Computed values

HSE06 on r2SCAN geometries run on a-InGaZnO4 (low density, 5.53 g/cc), O vacancy with one H 3.2 Å away (charge 0; as H on metal; the missing O was bonded to 3 In and 1 Ga; the metals nearest to the vacant site are In at 1.9 Å, Zn at 2.1 Å, In at 2.3 Å, Ga at 3.0 Å and Ga at 3.5 Å) (remark: not checked against measurements; a learned potential made the glass; this form is never the stable one in HSE06) finished: RMS field spread σ_B of the whole In, Ga and H EPR hyperfine pattern about its center of gravity = 435.0 mT, overall ESR hyperfine broadening from In, Ga and H nuclei (standard deviation σ, single dominant nucleus excluded) = 59.5 mT, spin-density participation ratio normalised to a cell of about 170 atoms = 0.037
HSE06 on r2SCAN geometries run on amorphous gallium-zinc oxide (2:1 Ga:Zn), O vacancy holding one H (charge 0; as H on metal; the missing O was bonded to 3 Ga; nearest metals Ga at 2.2 Å, Ga at 2.3 Å, Ga at 2.4 Å, Ga at 2.7 Å and Zn at 3.0 Å) (remark: not checked against measurements; a learned potential made the glass; this form is never the stable one in HSE06) finished: RMS field spread σ_B of the whole In, Ga and H EPR hyperfine pattern about its center of gravity = 122.3 mT, overall ESR hyperfine broadening from In, Ga and H nuclei (standard deviation σ, single dominant nucleus excluded) = 1.0 mT, spin-density participation ratio normalised to a cell of about 170 atoms = 0.027
HSE06 on r2SCAN geometries run on amorphous multicomponent oxide with In, Ga and Zn cations in a mole ratio of 1:2:1, O vacancy holding one H (charge 0; as H on metal; the missing O was bonded to 1 In, 2 Ga and 1 Zn; nearest metals Ga at 1.8 Å, In at 1.9 Å, Zn at 2.6 Å, Ga at 2.6 Å and In at 3.6 Å) (remark: not checked against measurements; a learned potential made the glass; this form is never the stable one in HSE06) finished: RMS field spread σ_B of the whole In, Ga and H EPR hyperfine pattern about its center of gravity = 138.2 mT, overall ESR hyperfine broadening from In, Ga and H nuclei (standard deviation σ, single dominant nucleus excluded) = 67.9 mT, spin-density participation ratio normalised to a cell of about 170 atoms = 0.043